First-principles data

KRb2BiF6 [R3] / DFT-r2SCAN (remark: doubtful: the cell and its end members may not have kept one structure) / ΔE_mix vs. R3 Rb3BiF6 and R3 K3BiF6: 3.157 meV atom⁻¹
ScLiS2 [R-3m] / PET-OMAD-S (machine-learned potential) / enthalpy of formation: -1.63 eV atom⁻¹
HfMoSi2C4 [P3m1] / DFT-HSE06 / average volume per atom: 12.2 Å³ per atom
ordered Ba0.25Sr0.75PtNi [Pmm2] / MACE-MPA-0 (machine-learned potential) / Voigt–Reuss–Hill shear modulus: 37.62 GPa / VRH-averaged elastic modulus E: 98.80 GPa / maximum phonon frequency at Γ (simulation cell): 173.7 cm^-1 / ΔE_mix vs. Imma SrPtNi and Imma BaPtNi: 9.955 meV atom⁻¹ / Poisson's ratio (Voigt–Reuss–Hill average): 0.313 / polycrystalline P-wave velocity: 3.679 km/s
MgZr2Rh [P4mm], +1.5% [110] uniaxial strain / WC / density of states within about 0.2 eV of the Fermi energy: 0.520 states/eV per atom / Fermi-surface average of v_F: 3.888 10⁵ m/s
In2Al5P3As4 [R3m] / DFT-PBEsol / elastic stiffness constant C13: 39.37 GPa / elastic stiffness constant C33: 140.2 GPa / elastic stiffness constant C44: 32.29 GPa / Poisson's ratio (Voigt–Reuss–Hill average): 0.280 / hardness (Vickers, empirical estimate): 5.637 GPa / polycrystalline P-wave velocity: 5.613 km/s
FrBe2BO3F2 [R32], (0001) in-plane biaxial strain of +2% / DFT-r2SCAN / low-frequency dielectric constant: 5.3
MgLaCuGa [F-43m] / MS-B86bl / density of states within about 0.2 eV of the Fermi energy: 0.441 states/eV per atom / Fermi-surface average of v_F: 6.320 10⁵ m/s
ordered In0.5Ga0.5Se [P3m1], under 0.5 GPa pressure / HSE06+D3 / wavenumber of the lowest-lying optical phonon at the Brillouin zone centre (negative if imaginary): 15.14 cm^-1
LaCu2Al [P6_3/mmc] / DFT-HSE06 / wavenumber of the lowest-lying optical phonon at the Brillouin zone centre (negative if imaginary): 31.84 cm^-1
potassium thiogallate [C2/c] / DFT-HSE06 / theoretical bandgap energy: 4.24 eV
Nb2CdCl6 [C2/m] / rVV10 / crystal density: 4.171 g/cm3 / mean NN distance: 2.573 angstrom / lattice constant a: 14.31 angstrom / cell length b: 3.390 angstrom / unit-cell parameter c: 8.597 angstrom / β (conventional cell): 102.7 °
CdMg2Se2Te [Cmc21] / DFT-PBEsol / enthalpy of formation: -0.90 eV atom⁻¹
Pb4SnS4Se [R3m] / TASK / theoretical bandgap energy: 1.09 eV
NaScAg2Cl6 [R3], (0001) in-plane biaxial strain of -0.75% / DFT-PBEsol / strain energy per atom: 0.342 meV atom⁻¹ / avg. in-plane stress (+ = tension): -0.314 GPa
Mn2InGe [P4/mmm] / DFT-PBEsol / crystal density: 8.721 g/cm3 / mean NN distance: 2.567 angstrom / lattice constant a: 2.901 angstrom / unit-cell parameter c: 6.728 angstrom / avg. NN distance at the Ge site (12 neighbors): 2.614 angstrom